optB88-vdW gives a tellurium substitutional on sulfur in monoclinic PSSc4Se2 in P2/m (1 out of 4) (remark: doubtful: it includes the strain energy of another functional's geometry) a substitution energy of 2.54 eV.

DFT (PBEsol) predicts that the (100) surface plane of tetragonal BFeSr in P4/nmm (9.2 Å thick) has a mean distance to the nearest neighbour of 2.248 Å, a distance between the film's outermost nuclei of 7.701 Å and a shortest distance between two atoms of 1.909 Å.

HSE06 hybrid DFT gives the (100) surface of SrAuCuGe2 in I-4m2 (6.5 Å film) a work function of 3.88 eV.

r2SCAN+SOC gives rhombohedral C9Ru2Ta16 in R3m (far configuration) a density of states within about 0.4 eV of the Fermi level of 0.387 states/eV per atom.